DFT results

compound; case; functional; remark; segregation energy at the most favorable segregation site, referenced to the lowest-energy bulk Cu site (negative means segregation is favorable) [eV]
Ag at the Σ9 (221)[1-10] symmetric tilt grain boundary in fcc Cu; solute concentration per unit boundary area: 1.3 nm⁻²; DFT (PBEsol); the same calculation in r2SCAN missed its lab check; -0.22